## interstitial H near the interface of SiO2 on Si(001) under 1.5% biaxial tension, d = 0.4 Å from interface 1 into a-SiO2, bonding: 1 Si (q = +1), 1 H (q = -1)
TASK results
remark: one site in one model; shallow levels aren't counted; includes a wider rearrangement of the stack; the defect moves or rebonds away from this site; its depth differs with its charge
most stable defect charge state with the Fermi energy at the top of the silicon valence band: 1 e
q at EF = E_CBM of Si: -1 e